Within DFT-r2SCAN, CuZnS₂ (space group I4̄2d) is found to have a V/N of 18 Å³/atom.

CoNi₃Si₈ (space group I4/mmm) was studied in DFT-r2SCAN, where its V/N equals 13 Å³/atom.

CsSbTe (space group P2₁/m) was studied in DFT-PBEsol, where its V/N equals 43 Å³/atom.

Within Boltzmann equation in r2SCAN, with K's mass set to 204.4, cubic KTaO₃ (temperature: 300, mass of: K, mass: 204.4) is found to have a κl,avg (300 K, BTE, r2SCAN, mass of one element modified) of 9.12 W/m·K, a largest principal value of the r2SCAN BTE lattice thermal conductivity tensor at 300 K with the mass of one element artificially altered of 9.12 W/m·K, a lattice thermal conductivity along the least conductive direction at 300 K (BTE, r2SCAN, one element's atomic mass modified) of 9.12 W/m·K, a ratio of κph along the most conductive direction to that along the least conductive at 300 K with one element assigned a different mass (Boltzmann transport, r²SCAN meta-GGA) of 1.00, an isotopically pure average lattice thermal conductivity at 300 K (r2SCAN, BTE, one element's mass changed) of 9.19 W/m·K and an average frequency-normalised phonon broadening at 300 K from Boltzmann transport in r2SCAN with a modified mass for one element of 2.55 %.

MgHf₂CoNi₂Sb₃ (space group Cm) was studied in r2SCAN with the gap of HSE06, with independent particles, where its Im(ñ) of the film at 365 nm equals 2.29 and its optical constant n of the film at a wavelength of 365 nm equals 3.80.

Na3LiPd2H12 (space group P-4m2) was studied in r2SCAN+rVV10, where its V/N equals 10 Å³/atom.

Sr₄SnBi₄ (space group P4̄3n) was studied in r2SCAN+rVV10, where its ρ_calc equals 6.32 g/cm^3, its formation energy ΔEcp relative to the most competing phases equals 30 meV atom⁻¹ and its E_coh equals 3.26 eV/atom.

Within r2SCAN+rVV10, W₃MoS₈ (101̄6) (space group P6̄m2) (remark: may be polar) is found to have a surface formation energy of 1.4 J m-2.

Within DFT-r2SCAN, LiCuO (space group I4/mmm) is found to have a K0 of 80 GPa.

HfTa₁₀Nb₃C₇ (space group P3) was studied in DFT-r2SCAN, where its V/N equals 14 Å³/atom.

Within r2SCAN+rVV10, Ba₄Pt (space group R3̄m) is found to have a transport spin polarization (negative if minority spins dominate) of 35 %, an rms group velocity of electrons at the Fermi energy of 1.57 10⁵ m/s, a minimum plasma energy ħω_p over all directions of 0.78 eV, a bulk resistivity times mean free path, ρ0λ of 118.5 10⁻¹⁶ Ω m², a ρ × λ (best axis) of 106.3 10⁻¹⁶ Ω m² and a (ρλ)_max (worst axis) of 153.5 10⁻¹⁶ Ω m².

Within r2SCAN+rVV10, the (0001) surface of BiSbAsTe3SI (space group R3m) is found to have a surface formation energy of 0.1 J m-2.

Pt₂TiO₆ (space group C2/m) (temperature: 300) was studied in Boltzmann equation in PET-MAD, on a structure that the potential relaxed and DFT didn't, where its direction-averaged lattice thermal conductivity at 300 K from the phonon BTE with a machine-learning interatomic potential equals 28.83 W/m·K, its largest eigenvalue of the κl tensor at 300 K (MLIP + BTE) equals 53.32 W/m·K, its min. principal κL (300 K, BTE, MLIP) equals 14.01 W/m·K, its highest-to-lowest directional ratio of lattice thermal conductivity κl at 300 K obtained by solving the BTE with a machine learning potential (MLP) equals 3.80, its MLIP-BTE average κ_lat at 300 K with no isotope scattering equals 29.04 W/m·K and its mean relative phonon linewidth at 300 K (BTE, machine-learning potential) equals 1.77 %.

Within DFT-r2SCAN, BiCdSiS₄ (space group P4/nnc) is found to have a V/N of 27 Å³/atom.

Within rev-vdW-DF2, AlSb(BO₃)₂ (space group C2) is found to have a V/N of 13 Å³/atom.

LiMg₄Pd₄GeSb₃ (space group Pmm2) was studied in r2SCAN+rVV10, for the best-conducting or the mean polarisation, where its lowest plasmon energy (best-conducting or mean polarization) equals 2.11 eV.